First-principles data

DFT-r2SCAN run on orthorhombic Mo1 Ni1 Ru1 W1 in Pmm2, -0.8% uniaxial strain along [010] finished: a = 2.763 Å, cell parameter along the b axis = 4.288 Å, lattice parameter c = 4.694 Å, mass density = 13.12 g/cm3, mean NN distance = 2.642 Å, shortest W–neighbor distance in the first coordination shell = 2.663 Å
HSE06+D3 run on monoclinic C5H10N2Te2 in C2/c finished: mass density = 2.807 g/cm3, mean NN distance = 1.242 Å, a = 10.66 Å, cell parameter along the b axis = 9.984 Å, lattice parameter c = 7.852 Å, conventional unit-cell parameter β = 90.43 deg
DFT (LDA) run on monoclinic Re1 Se3 Te1 V1 in Pm, -3% biaxial strain in the (001) plane finished: near-Fermi-level density of states (DOS, window half-width ≈ 0.2 eV) = 0.412 states/eV per atom
DFT-HSE06 run on trigonal Co2 Ir1 Si5 Ti1 in P3m1, -0.5% biaxial strain in the (0001) plane finished: computed VBM–CBM gap = 0.00 eV
DFT-PBEsol run on monoclinic C3 Cr2 La2 in C2/m finished: formation energy per atom = -0.24 eV per atom
DFT (LDA) run on CdCu7O8 in P3m1 finished: computed VBM–CBM gap = 0.00 eV
rMS-RPBEl run on tetragonal Bi1 Sn3 in I-42d finished: near-Fermi-level density of states (DOS, window half-width ≈ 0.2 eV) = 0.503 states/eV per atom
DFT-r2SCAN run on trigonal Sc2C (discandium carbide) in P-3m1, at 16 GPa finished: near-Fermi-level density of states (DOS, window half-width ≈ 0.2 eV) = 0.659 states/eV per atom, avg. Fermi velocity vF = 2.170 10⁵ m/s